{"compound": "cadmium palladium silicide CdPd15Si8", "space_group": "Cm", "method": "r2SCAN", "density of electronic states g(E) within roughly 0.4 eV on either side of the Fermi level [states/eV per atom]": 0.227}
{"compound": "mercury zinc selenide HgZn5Se6", "space_group": "Pm", "system": "neutral Zn vacancy (VZn) (site 1 of 5), 24-atom cell, from the pure elements", "method": "PBEsol", "E_form [eV]": 2.98}
{"compound": "intermetallic Ag5AuInSn", "space_group": "I212121", "method": "LDA", "remark": "doubtful", "density of electronic states g(E) within roughly 0.4 eV on either side of the Fermi level [states/eV per atom]": 0.312}
{"compound": "strontium bismuth antimonide Sr4BiSb", "space_group": "I4mm", "method": "PBEsol", "formation energy from the elements [eV per atom]": -0.84}